We ran r²SCAN on AgGaSiS4 (space group I-4) and found that its theoretical band gap is 2.8 eV. When HfH2Te (space group R3m) is calculated with r²SCAN, the rms displacement at 298 K (Hf, c) is 0.063 Å, the rms displacement at 298 K (Hf, perpendicular to c) is 0.070 Å, the rms displacement at 298 K (H, c) is 0.158 Å, the rms displacement at 298 K (H, perpendicular to c) is 0.147 Å, the rms displacement at 298 K (Te, c) is 0.064 Å and the rms displacement at 298 K (Te, perpendicular to c) is 0.071 Å. We ran r²SCAN on CaB2C6 (space group Fmm2) (at 300 K) and found that its lattice thermal conductivity (a) is 84 W/(m K), its lattice thermal conductivity (b) is 10 W/(m K) and its lattice thermal conductivity (c) is 74 W/(m K). When p-type carriers in Mo2ZnO7 (space group P21) is calculated with r2SCAN+SOC, the Seebeck coefficient at 600 K (doping 1e+18 per cm³) is 801 μV/K, the Seebeck coefficient at 600 K (doping 1e+19 per cm³) is 603 μV/K, the Seebeck coefficient at 600 K (doping 1e+20 per cm³) is 405 μV/K and the Seebeck coefficient at 600 K (doping 1e+21 per cm³) is 211 μV/K. When CB electrons in MoO3 (space group Pna21) is calculated with HSE06+SOC, the highest power factor over relaxation time (300 K) is 20 ×10¹⁰ W/(m K² s), the highest power factor over relaxation time (600 K) is 47 ×10¹⁰ W/(m K² s) and the highest power factor over relaxation time (900 K) is 71 ×10¹⁰ W/(m K² s). When holes in Ag2GeTe2S (space group Cmc21) is calculated with HSE06+SOC, the Seebeck coefficient at 900 K (doping 1e+18 per cm³) is -43 μV/K, the Seebeck coefficient at 900 K (doping 1e+19 per cm³) is 430 μV/K, the Seebeck coefficient at 900 K (doping 1e+20 per cm³) is 295 μV/K and the Seebeck coefficient at 900 K (doping 1e+21 per cm³) is 119 μV/K. When half-Heusler SnNiZr (space group F-43m) (at 600 K) is calculated with r²SCAN, the frequency below which heat is carried (50%) is 94 cm-1 and the frequency below which heat is carried (90%) is 175 cm-1. We ran r²SCAN on Mn2As (space group P4/nmm) and found that its nearest neighbours (Mn–As) is 2.54 Å.